DFT results

compound; space group; system; functional; remark; result
zinc-blende GeSi; -; chromium in an interstitial position; hybrid DFT (HSE06); -; "distance from the Cr atom to its nearest neighbour, Si (charge +1) 2.49 Å; distance from the Cr atom to its nearest neighbour, Si (charge 0) 2.43 Å"
the first intermediate in the aqueous cleavage of the Si-O bond of SiF3-OB(OH)2 (a cluster model of borosilicate glass) by water (helped by H3PO4); -; "3 further explicit waters, etchant at 1 mol/L, associative path; at this point: adduct"; ωB97M-V/SMD//B3LYP-D4; -; "Si-O Wiberg bond order (bond to the leaving group) 0.66; intrinsic atomic orbital charge on the central Si 2.05 e; intrinsic atomic orbital charge on the leaving O -0.87 e"
4H-silicon carbide; P63mc, No. 186; antimony dopant on a silicon site, 4H phase, 1×10²⁰ cm⁻³ defects on Si h sites, charge state +1, without free-carrier scattering; r2SCAN + T-matrix and Boltzmann transport; "this method missed its lab check on dopants that give free carriers; the defect's scattering is probably a little low"; "mean phonon-defect scattering rate (2 THz) 1.1 ns⁻¹; mean phonon-defect scattering rate (3 THz) 10 ns⁻¹; mean phonon-defect scattering rate (4 THz) 95 ns⁻¹; mean phonon-defect scattering rate (6 THz) 230 ns⁻¹; mean phonon-defect scattering rate (8 THz) 74 ns⁻¹; mean phonon-defect scattering rate (12 THz) 66 ns⁻¹"
gas-phase dissociative ionization e⁻ + GaMe2(SH) → GaMe2 + SH⁺ + 2 e⁻; -; -; B2GP-PLYP-D3(BJ)//ωB97X-D3(BJ); not checked against measurements; thermochemical threshold energy at 0 K 14.10 eV
hexagonal strontium digallide; P6/mmm, No. 191; r2SCAN-relaxed structure; LAK; -; "product ρλ of resistivity and mean free path (constant mean free path, along a) 17.2 ×10⁻¹⁶ Ω m²; product ρλ of resistivity and mean free path (constant mean free path, along c) 38.5 ×10⁻¹⁶ Ω m²; product ρλ of resistivity and mean free path (constant mean free path, from the conductivity's mean over directions) 21.1 ×10⁻¹⁶ Ω m²"
dissociation of adsorbed cyclo[CH(O)CHCHCHCH] into adsorbed Cp and O on W(110); -; -; RPBE//rev-vdW-DF2; -; activation barrier from the adsorbed reactant 0.27 eV
cubic carbon; Fd-3m, No. 227; manganese in an interstitial position, in the most stable geometry along its diffusion pathway; DFT (r2SCAN); this method missed its lab check; "lowest principal value of the elastic dipole (positive if it expands the crystal) (charge 0) 17.1 eV; middle principal value of the elastic dipole (positive if it expands the crystal) (charge 0) 38.1 eV; highest principal value of the elastic dipole (positive if it expands the crystal) (charge 0) 81.7 eV"
a-InGaZnO (In:Ga:Zn = 1:3:2); -; "O atom (bonded to 1 In, 1 Ga and 2 Zn; 3.05 Å from the defect) at interstitial H (charge -1; as H on metal; nearest metals Zn at 1.9 Å, In at 1.9 Å, Ga at 2.6 Å, In at 2.8 Å and Zn at 2.8 Å)"; LAK on r2SCAN geometries; "such values missed their lab check; a learned potential made the glass; usually not the lowest form at this charge; includes a lasting rearrangement of the glass"; quadrupole coupling C_Q of ¹⁷O 2.25 MHz
the reaction Ru(CH2C(CH)CH2)(CO)3* → Ru(CO)3* + CH2C(CH)CH2* on Ru(10-11); -; -; harmonic transition-state theory on r2SCAN+rVV10//rev-vdW-DF2; "the same calculation in rev-vdW-DF2 missed its lab check on barriers; only an estimate, as no saddle converged"; "log10 of the forward rate constant in s⁻¹ (200 °C) 8.4; log10 of the forward rate constant in s⁻¹ (300 °C) 9.1; log10 of the forward rate constant in s⁻¹ (400 °C) 9.7"
gas-phase dissociative ionization e⁻ + Hguan → (CH3)2CHNHC(N(CH3)2)NC(CH3)2 + H⁺ + 2 e⁻; -; parent molecule: N,N'-diisopropyl-N'',N''-dimethylguanidine; ωB97M-V//ωB97X-D3(BJ); -; thermochemical threshold energy at 0 K 17.21 eV
adsorbate-free Co (0001) facet; -; "N atom (in N2; bonded to N) of reacted N2O (split into N2 (on Co) and O (on Co)), adsorbate coverage of 1.19 per nm²"; r2SCAN+rVV10; other products may be lower; "bond length N-N 1.11 Å; height above the adsorbate-free surface's top heavy atom 3.1 Å"
wurtzite-structure AlN containing 25 at.% zinc and 25 at.% tin relative to total cations; -; fully relaxed Al24Zn12Sn12N48 supercell, one special quasi-random structure; hybrid DFT (HSE06); -; longitudinal sound speed along c at open circuit 8.06 km/s